Calculated properties

At the DFT (PBEsol) level, Sc₃PtGa₅ (P6̄2m) shows an electronic DOS in a window of about ±0.2 eV centered on the Fermi energy of 0.252 states/eV per atom, a Hill shear modulus of 72.27 GPa, a VRH Young's modulus of 178.2 GPa, a stiffness matrix element C11 of 192.4 GPa, a stiffness matrix element C12 of 60.30 GPa and a stiffness matrix element C13 of 76.08 GPa.

According to DFT (PBEsol), TiRhP (P-62m) has an electronic DOS in a window of about ±0.2 eV centered on the Fermi energy of 0.545 states/eV per atom, a Hill shear modulus of 106.9 GPa, a VRH Young's modulus of 276.9 GPa, a stiffness matrix element C11 of 378.0 GPa, a stiffness matrix element C12 of 159.5 GPa and a stiffness matrix element C13 of 157.2 GPa.